DFT results

am-InGaZnO<sub>4</sub>, Zn atom (neighbours O at 1.87, 1.89 and 1.91 Å; nearest metal Ga at 2.98 Å; 2.7 Å from the defect) at an O vacancy (charge +2; the missing O was bonded to 1 In, 2 Ga and 1 Zn; nearest metals Ga at 2.2 Å, Ga at 2.2 Å, In at 2.3 Å, Zn at 2.7 Å and In at 3.3 Å) by LAK on r²SCAN geometries (remark: such values missed their lab check; a learned potential made the glass) → ⁶⁷Zn NQCC (C_Q) 53.3 MHz, quadrupolar asymmetry parameter η<sub>Q</sub> 0.24